Compound & Space group & Case & Functional & Remark & Vertical photoionisation energy for electron release from charge state -5 [eV] \\
\hline
monoclinic hafnium oxide & P2$_1$/c, monoclinic & As substitutional on Hf (As$_{Hf}$), total magnetic moment 1 μB for q = -4 and 0 μB for q = -5 & DFT (r2SCAN) & it has rearranged away from the named sites; one charge is never the lowest (negative U); such energies were too low in their lab check & 1.58 \\